Formula & Symmetry & System & Method & Remark & Energy per atom referenced to form 1 in space group I4/mmm [meV atom⁻¹] \\
\hline
TiAl3-type Pd$_3$In & I4/mmm & I4/mmm configuration 2 prior to optimization & LDA & doubtful: it includes the strain energy of another functional's geometry & 8.170 \\